DFT results

Within PBE+D3(BJ), cadmium zinc oxide (CdZn2O3) (space group P3m1) (remark: doubtful: the gap is so narrow that the bands may be crossed or inverted) is found to have a calculated smallest direct gap of 0.106 eV. hafnium niobium nitride (HfNb4N5) (space group Immm) was studied in PET-MAD-S 1.6 (machine-learned potential), where its volume equals 11.0 Å³ per atom. vanadium manganese aluminum boride (VMnAl2B2) (space group Amm2) (+2% biaxial strain parallel to (001), zero out-of-plane strain) was studied in PET-OMat-S (machine-learned potential), where its energy relative to the unstrained cell equals 9.909 meV/atom and its mean in-plane stress, positive in tension equals 7.358 GPa. Within GGA-PBEsol, ordered CuIn0.5Ga0.5O2 (space group P-3m1) (external pressure of 9 GPa) is found to have a change in volume of -5.739 %. W3Ge2Si4 (space group C2/m) (under +3% shear between [001] and [010]) was studied in GGA-PBEsol, where its mean distance to the nearest neighbour equals 2.595 Å, its shortest distance from Si to its first shell of neighbours equals 2.582 Å and its longest distance from Si to its first shell of neighbours equals 2.701 Å. Within GFN1-xTB (tight binding), rocksalt germanium carbide (space group Fm-3m) is found to have a volume of 10.6 Å³ per atom. Within GGA-PBE, Si6C5Ge (space group Cm) (+2.4% biaxial strain parallel to (001), zero out-of-plane strain) (remark: doubtful) is found to have an energy relative to the unstrained cell of 16.66 meV/atom. MgTiO3 (space group P4mm) (at 15 GPa) was studied in PBE+U, where its electron effective mass equals 0.45 electron masses.